GGA-PBEsol predicts that NPtTi2V in P4/mmm, No. 123 (biaxially strained by -1.5% in the (110) plane) has a density of states within about 0.2 eV of the Fermi level of 0.662 states/eV per atom, an energy relative to the unstrained cell of 8.500 meV/atom and a mean in-plane stress, positive in tension of -6.973 GPa.

GGA-PBEsol predicts that Mg4O7Zn3 in R-3m, No. 166 (R-3m ordered phase, 43% dissimilar pairs) has a volume of 9.5 Å³/atom.

GGA-PBEsol predicts that Al4As4SZn in R3m, No. 160 ((0001) plane strained biaxially by -3.6%, remaining dimensions unchanged) has a hole mass (harmonic mean over directions) of 0.320 m_e, an energy relative to the unstrained cell of 34.19 meV/atom and a mean in-plane stress, positive in tension of -7.394 GPa.

MS0 gives HgPb3S4 in Pmm2, No. 25 (remark: doubtful: it includes the strain energy of another functional's geometry) an energy of formation of -0.34 eV/atom.